| crystal | space group | theory | average DOS within approximately ±0.2 eV of the Fermi level [states/eV per atom] |
|---|---|---|---|
| Sr₂NbTiO₆ | P4/mmm, #123 | rev-vdW-DF2 | 0.192 |